Calculated properties

| Crystal | Space group | System | Method | Remark | Initial-state C 1s BE shift vs. the perfect crystal (avg. of 3 atoms, 2.0 Å from defect center) [eV] | Initial-state Si 2p BE shift vs. the perfect crystal (avg. of 3 atoms, 2.3 Å from defect center) [eV] | Initial-state C 1s BE shift vs. the perfect crystal (avg. of 2 atoms, 2.9 Å from defect center) [eV] | Initial-state C 1s BE shift vs. the perfect crystal (avg. of 2 atoms, 3.0 Å from defect center) [eV] | Initial-state Si 2p BE shift vs. the perfect crystal (avg. of 2 atoms, 3.3 Å from defect center) [eV] | Initial-state shift in C 1s core-electron binding energy (ΔCEBE) from its perfect-crystal value, for a single atom 3.6 Å from the defect center [eV] |
|---|---|---|---|---|---|---|---|---|---|---|
| 4H-SiC | P63mc | Ti on Si's site next to interstitial O, 4H polytype, charge -2, on the Si site with 4 C at 1.88 to 1.89 Å | r2SCAN | such values missed their lab check | -1.54 | -0.74 | -1.31 | -1.30 | -0.78 | -0.46 |